DFT results

| Compound | Space group | Method | Average Bader volume per Zr atom [Å³] | Average Bader volume per Cr atom [Å³] | Average Bader volume per Al atom [Å³] |
|---|---|---|---|---|---|
| ZrCrAl4 | Pmma | DFT (r2SCAN) | 17.2 | 25.0 | 14.7 |